Simulation summary

When C8H18O4S4 in C2/c is calculated with r2SCAN+rVV10 shifted to the HSE06 gap, the long-wavelength refractive index is 1.73, the high-frequency dielectric constant ε_∞ is 2.98, the refractive index at 589 nm is 1.76, the Δn (long-wavelength limit) is 0.116, the birefringence (λ = 589 nm) is 0.136 and the V_d is 34.

When Ag3Zn5 in Cmmm is calculated with r2SCAN, the 11 component of the elastic stiffness tensor in Voigt notation is 105 GPa, the 12 component of the elastic stiffness tensor in Voigt notation is 103 GPa, the 13 component of the elastic stiffness tensor in Voigt notation is 101 GPa, the 22 component of the elastic stiffness tensor in Voigt notation is 123 GPa, the 23 component of the elastic stiffness tensor in Voigt notation is 87.5 GPa and the 33 component of the elastic stiffness tensor in Voigt notation is 124 GPa.